Computed values

monoclinic HfO2, strontium-for-hafnium substitution complexed with interstitial hydrogen (Sr_{Hf}–H_{i}), charge 0, spin 1/2, about C1 symmetry, nucleus: Sr with 7 O at 2.30 to 2.49 Å and 1 H at 2.75 Å, part of the defect, 2.36 Å from the atom with the most spin
functional: PBEsol on HSE06 geometries
remark: this charge is never the stable one; the isotropic part lacks core polarization
a_iso(⁸⁷Sr): -14.7 MHz
⁸⁷Sr anisotropic hyperfine coupling b (A∥ = a + 2b): -6.04 MHz

tetragonal SrTiO3 [I4/mcm, no. 140], silver-for-titanium substitution (Ag_{Ti}), charge -1, spin 1, about C1 symmetry, nucleus: Sr with 12 O at 2.60 to 2.98 Å, 3.37 Å from the atom with the most spin, mean of 4 alike
functional: HSE06
remark: some of the distortion may be the host's own; the isotropic part lacks core polarization
a_iso(⁸⁷Sr): 0.58 MHz
⁸⁷Sr anisotropic hyperfine coupling b (A∥ = a + 2b): -0.02 MHz